First-principles data

At the rev-vdW-DF2 level, a single Mo adatom on monolayer MoSe2 (remark: the same calculation in r2SCAN+rVV10 missed its lab check on barriers; assumes that the spin changes freely along the path; functionals disagree on its spin) shows an activation energy for adatom hopping along the easiest direction of 0.296 eV.
At the PBE0-D3(BJ) level, the gas-phase reaction Rh(acac)3 + H2 → RhH(acac)2 + Hacac (acac: acetylacetonato) (remark: not checked against measurements) shows a 298 K reaction enthalpy of 49.3 kJ mol⁻¹ and a reaction entropy at 298 K and 1 bar of 100 J/(mol K).
According to transition-state theory on r²SCAN+rVV10, the reaction aniline → C6H6N* + H* (by C-H scission, with the H going to the surface's N) on clean TiN(100) surface (cell footprint 1.16 nm², gas pressure set to 10 Pa) (remark: this method missed its lab check on sticking probabilities; the product can fall back, so it assumes a further step that takes 1 s; with estimated vibrations) has a log10 of net reaction events per site per second at 150 °C, disregarding competing reactions of -14.9, a log10 of net reaction events per site per second at 250 °C, disregarding competing reactions of -13.4, a log10 of net reaction events per site per second at 350 °C, disregarding competing reactions of -13.4 and a log10 of net reaction events per site per second at 450 °C, disregarding competing reactions of -13.5.
According to scalar-relativistic Hartree-Fock, the beryllium–nickel neutral-atom pair in isolation (lowest electronic state found, relative to the separated-atom limit) (remark: not checked against measurements) has a two-body interaction energy at 0.35 Å separation of 635.9 eV, a two-body interaction energy at 0.4 Å separation of 452.2 eV, a two-body interaction energy at 0.45 Å separation of 331.9 eV, a two-body interaction energy at 0.5 Å separation of 247.8 eV, a two-body interaction energy at 0.6 Å separation of 140.2 eV and a two-body interaction energy at 0.7 Å separation of 80.87 eV.
At the rev-vdW-DF2 level, the reaction Si2H6* → 2 SiH3* on Si-terminated tetragonal MoSi2(112) precovered with 16.9 Si per nm² (1.24 nm² cell) (remark: the layer has a lower arrangement that the search missed; the surface itself rearranges; counts from the reactant's rearranged layer) shows a breaking Si–Si bond length in the transition state of 2.68 Å, an absolute value of the transition-state imaginary frequency, frozen slab of 303 cm^-1, a Bader charge on the adsorbate in the transition state (net) of 0.06 e and a zero-point energy contribution to the forward activation barrier of -0.05 eV.
At the ωB97X-D3(BJ) level, gaseous GaHCl⁻ (singlet, anion of: chlorohydridogallium) shows an ω_harm (mode 1 of 3, numbered by increasing wavenumber) of 248 cm^-1, an ω_harm (mode 2 of 3, numbered by increasing wavenumber) of 598 cm^-1 and an ω_harm (mode 3 of 3, numbered by increasing wavenumber) of 1387 cm^-1.
According to scalar-relativistic Hartree-Fock, the tellurium–mercury neutral-atom pair in isolation (vs. Ecm, classical scattering on the repulsive part of V(r), lowest state found) (remark: not checked against measurements) has a transport cross-section σtr at E = 100 eV of 5.92 Å², a transport cross-section σtr at E = 300 eV of 3.94 Å², a transport cross-section σtr at E = 1000 eV of 2.30 Å² and a transport cross-section σtr at E = 3000 eV of 1.29 Å².
According to PBEsol, rutile TiO2 ((110) film strained 25% of the way to the lattice of RhO2, space group Ima2, the ideal rutile cell's axes a ≤ b) (remark: the same calculation in r2SCAN+rVV10 missed its lab check; its symmetry isn't settled; r2SCAN+rVV10 missed a lab check of how strain shifts anatase's soft mode; undoped rutile TiO2 comes out much too soft) has a soft-mode frequency ωs in the a direction of 94 cm^-1, a soft TO mode frequency for E ∥ b of 94 cm^-1, a soft-mode frequency ωs in the c direction of 29 cm^-1, a relative contribution of the soft mode to the lattice dielectric constant along a of 0.54, a soft-mode dielectric strength normalised to the sum over all polar phonons (E ∥ b) of 0.54 and a fraction of the c-axis ionic permittivity due to the soft mode of 0.96.
According to r²SCAN ΔSCF on r²SCAN+rVV10 geometries, a Cl atom (bonded to 3 Ru of the surface) of reacted AlMe2Cl (split into CH3Al (on Ru), CH3 (on Ru) and Cl (on Ru)) on clean Ru(0001) surface (coverage 0.99 × 10¹⁴ cm⁻²) (remark: its lab check passed, but had no case like this; other products may be lower) has a Cl 2p3/2 binding energy (referenced to the Fermi level, calibrated to one measured line) of 198.89 eV.
According to r²SCAN ΔSCF on r²SCAN+rVV10 geometries, a surface O atom (bonded to Ga, and to Si of the adsorbate; 0.4 Å above the adsorbate-free surface's top heavy atom) beside reacted SiH3(NMe2) (split into C2H8NSi (on O and Zn) and H (on Ga)) on bare a-InGaZnO4 (coverage 0.86 × 10¹⁴ cm⁻²) (remark: its lab check passed, but had no case like this; one small patch, and a learned potential made the glass; other products may be lower) has an O 1s binding energy (referenced to the vacuum level of the adsorbate-free surface, calibrated to one measured line) of 537.21 eV, an O 1s binding energy shift relative to the substrate peak of 1.17 eV, an O 1s core-level shift excluding final-state screening, relative to the same line of the substrate of 0.11 eV and a ΔBE_final(O 1s) vs. substrate peak of 1.06 eV.
At the r²SCAN+rVV10 level, 1,3-dimethylimidazol-2-ylidene adsorbed on amorphous SiO2 with 4.1 OH per nm² (undissociated, 0.69 molecules/nm²) (remark: this method missed its lab check; one small patch, and a learned potential made the glass; the surface is metastable, as it has a lower form; at best metastable, as a reacted form is lower in r2SCAN+rVV10) shows a ΔE_ads (negative means binding) of -1.25 eV.
According to PBEsol, a 3-atom Au cluster on Ta(110) (unreacted with the surface) (remark: the same calculation in r2SCAN+rVV10 missed its lab check) has an energy of the heaped or upright form less the flat-lying form of 1.79 eV.